At the HSE06 with r2SCAN's spin-orbit shift level, a vertical GaS/SnSe2 heterostructure of monolayers shows a calculated energy gap of the bottom layer of 1.45 eV and a calculated energy gap of the top layer of 3.30 eV. According to r2SCAN+rVV10, the trigonal MgI2(0001)/trigonal CaMg2As2(0001) interface has a work of separation of 0.269 J m⁻², a closest atomic contact across the interface of 3.15 Å and an interface dipole potential of -0.784 eV. At the r2SCAN+rVV10 level, monolayer WSSe (Se side down) on ZrN(100) shows a work per unit area to rigidly separate the interface of 0.875 J m⁻², an interfacial separation d_int of 3.05 Å, a contact work function of 2.16 eV and a shift of the vacuum level caused by the 2D overlayer of 2.16 eV. According to DFT (r2SCAN), DyNiAl2 in Cmcm, #63 has a crystallographic density D_x of 6.50 g/cm³, an E_compound − E_competing phases of -33 meV/atom and a density of states at the Fermi energy of 0.39 per eV per atom. According to r2SCAN+rVV10 with HSE06 band edges, a cubic NaCl(100)/cubic Li2S(110) junction, coincidence cell 2 has a VBO (film − the substrate) of -2.46 eV and a CBO (film − the substrate) of -0.0996 eV. At the DFT (r2SCAN) level, AuSr deposited on ZrO2 (remark: a learned potential made the glass) shows an electrode work function (WF) after interface cleavage of 2.60 eV and an unrelaxed W_ad of 2.22 J m⁻². According to DFT (r2SCAN), Be3Ga8GeSi2B2As16 in P-4 has a heat of formation of -0.30 eV atom⁻¹. At the r2SCAN+rVV10 level, Fm-3m CeO2(110) on Pnma La2TiO5(001) shows a work of separation of 2.37 J m⁻², a closest atomic contact across the interface of 1.94 Å and an interface dipole potential of 0.306 eV. At the r2SCAN+rVV10 level, the tetragonal TaP(001)/cubic BaSnO3(110) interface, coincidence cell 3 shows a closest atomic contact across the interface of 1.84 Å and an interface dipole potential of 0.590 eV. According to r2SCAN+rVV10, the cubic CdF2(110)/cubic ZnSe(110) interface has a work of separation of 1.16 J m⁻², a closest atomic contact across the interface of 1.97 Å and an interface dipole potential of -0.528 eV. At the r2SCAN+rVV10 level, Mo(110) on Ti2N(101) (anti-rutile structure) shows a work of separation of 3.77 J m⁻², a min(W_sep, 2γ_metal) of 3.77 J m⁻², a wetting angle of 83.3 degrees and an equilibrium interface separation d_eq of 1.95 Å. According to HSE06 with spin–orbit coupling, the junction between Al0.1875In0.8125As and In0.6875Al0.3125As0.75Sb0.25 grown on In0.875Al0.125As(001) has a CBO (second layer − the first layer) of 0.221 eV, a VBO (first layer − the second layer) of -0.227 eV, a calculated energy gap of the first layer of 0.676 eV and a calculated energy gap of the second layer of 0.670 eV. According to HSE06 with spin–orbit coupling, the junction between Ga0.0625In0.9375As and In0.5Al0.5As0.9375Sb0.0625 grown on GaSb(001) has a CBO (second layer − the first layer) of 0.588 eV, a VBO (first layer − the second layer) of 0.0562 eV, a calculated energy gap of the first layer of 0.241 eV and a calculated energy gap of the second layer of 0.884 eV. At the r2SCAN+rVV10 level, the trigonal MgCl2(0001)/triclinic In4Sn3O12(01-1) interface shows a work of separation of 0.332 J m⁻², a closest atomic contact across the interface of 3.16 Å and an interface dipole potential of -0.455 eV. According to r2SCAN+rVV10, the cubic LuMg(100)/cubic ZrN(100) interface has a work of separation of 2.17 J m⁻², a closest atomic contact across the interface of 2.39 Å and a contact potential of 1.08 eV. According to r2SCAN+rVV10, the trigonal MgCl2(0001)/rhombohedral AlF3(0001) interface has a work of separation of 0.124 J m⁻², a closest atomic contact across the interface of 2.99 Å and an interface dipole potential of -0.0218 eV.